DFT results

formula & space group & method & result \\
\hline
V₂ThBaO₈ & No. 164 & r2SCAN & V 3d electron count per atom (filled states) 2.9; occupied V 3d band center relative to the valence band maximum -2.66 eV; O 2p electron count per atom (filled states) 4.8; occupied O 2p band center relative to the valence band maximum -1.63 eV \\
NiTaB & No. 63 & r2SCAN & Ta 5d electron count per atom (filled states) 4.0; E_F-referenced center of mass of the occupied Ta 5d partial DOS -3.58 eV; Ni 3d electron count per atom (filled states) 8.8; E_F-referenced center of mass of the occupied Ni 3d partial DOS -2.09 eV; B 2p electron count per atom (filled states) 2.6; E_F-referenced center of mass of the occupied B 2p partial DOS -5.09 eV \\
BiBaCsI₆ & No. 149 & r2SCAN+rVV10 & Cs 5p electron count per atom (filled states) 6.0; occupied Cs 5p band center relative to the valence band maximum -7.01 eV; Ba 5p electron count per atom (filled states) 6.0; occupied Ba 5p band center relative to the valence band maximum -11.87 eV; Bi 6s electron count per atom (filled states) 2.0; occupied Bi 6s band center relative to the valence band maximum -9.75 eV \\
Ag₂RhSr₂ & No. 12 & r2SCAN & Rh 4d electron count per atom (filled states) 9.0; E_F-referenced center of mass of the occupied Rh 4d partial DOS -1.35 eV; Ag 4d electron count per atom (filled states) 9.9; E_F-referenced center of mass of the occupied Ag 4d partial DOS -4.83 eV \\